First-principles data

Within vdW-DF2, clean Si-Co-Si trilayer-terminated CoSi2(111) with adsorbed PH3 (0.91 intact molecules per nm²) is found to have a d_min(P_ads-Co_surf) of 2.23 Å.